crystal, space group, method, G-modulus [GPa], elastic modulus [GPa]
SrPd2As2 (strontium palladium arsenide), "I4/mmm, No. 139", DFT-r2SCAN, 30, 82
La3SbN, "R-3m, No. 166", DFT-r2SCAN, 30, 78
Ba-Pd compound BaPd, "Cmcm, No. 63", DFT-r2SCAN, 15, 38
LiCuAl2Te4 (lithium copper aluminum telluride), "I-4, No. 82", r2SCAN+rVV10, 20, 52
Zr8Os13Si3 (zirconium osmium silicide), "P-3m1, No. 164", DFT-r2SCAN, 77, 209
LaSc(BO3)2, "P2_1, No. 4", DFT-r2SCAN, 52, 136
CaBe2N2, I4/mcm, DFT-r2SCAN, 70, 175
TiGe6NbMoF24, "P1, No. 1", r2SCAN+U+rVV10, 10, 26
FeCo2Al4, I4/mmm, DFT-r2SCAN, 102, 244
LiCuO2 (lithium copper oxide), "P-1, No. 2", r2SCAN+U+rVV10, 33, 86
MoTeO6, "P2_1/c, No. 14", DFT-r2SCAN, 85, 189
Mn4FeB5, Pnma, DFT-r2SCAN, 193, 462
WTeSe, "R3m, No. 160", r2SCAN+rVV10, 34, 81
Y-Sc-Mg compound YScMg14, "Cm, No. 8", DFT-r2SCAN, 21, 54
Gd3NiAlO7 (gadolinium nickel aluminum oxide), "P6_3, No. 173", DFT-r2SCAN, 74, 185
hexagonal Ge2Sb2Te5, P-3m1, r2SCAN+rVV10, 25, 62